bare (100)-oriented germanium surface with asymmetric dimers in a primitive (2×2) pattern, surface Ge atom (bonded to 3 Ge, and to P of the adsorbate; 0.7 Å below the adsorbate-free surface's top heavy atom) beside intact adsorbed PH3, at a coverage of 0.78/nm² by HSE06 ΔSCF on r²SCAN+rVV10 geometries (remark: its lab check passed, but had no case like this; a 3p hole stands in for the 3d one) => Ge 3d5/2 BE (vs. E_vac of the adsorbate-free surface, one-point calibration to experiment) 34.17 eV, XPS chemical shift of Ge 3d5/2 from the substrate component 0.35 eV
clean, dimerized Si0.5Ge0.5(100) with p(2x2) dimer buckling, surface Ge atom (bonded to 2 Si and Ge, and to Ru of the adsorbate; 0.7 Å below the adsorbate-free surface's top heavy atom) beside intact adsorbed Ru(EtCp)2, at a coverage of 0.82/nm² by PBEsol ΔSCF on r²SCAN+rVV10 geometries (remark: its lab check passed, but had no case like this; one random arrangement of the alloy; partly dissociated, with a bond stretched by over 18%; a 3p hole stands in for the 3d one) => Ge 3d5/2 BE (vs. E_vac of the adsorbate-free surface, one-point calibration to experiment) 33.89 eV, XPS chemical shift of Ge 3d5/2 from the substrate component -0.03 eV